Q: What does DFT (PBE) give for Hf2GeSiTe2 (P-4m2) (+3% biaxial strain in the (001) plane)?
A: The density of states N(E) averaged over approximately E$_{F}$ ± 0.2 eV is 0.192 states/eV per atom.

Q: What does DFT (PBEsol) give for MnP-type nickel monosilicide ((010)-plane biaxial strain: -0.8%)?
A: The density of states N(E) averaged over approximately E$_{F}$ ± 0.2 eV is 0.245 states/eV per atom and the average of the two in-plane principal stresses (tension taken as positive) is -1.308 GPa.

Task: estimate the WC result for Ti3V2N5 (R-3m) (remark: doubtful).
Answer: density of states N(E) averaged over approximately E$_{F}$ ± 0.2 eV 0.514 states/eV per atom

Task: estimate the DFT-LDA result for Ta$_{2}$CSi (Pmmn, #59) (pressure: 3 GPa).
Answer: density of states N(E) averaged over approximately E$_{F}$ ± 0.2 eV 0.544 states/eV per atom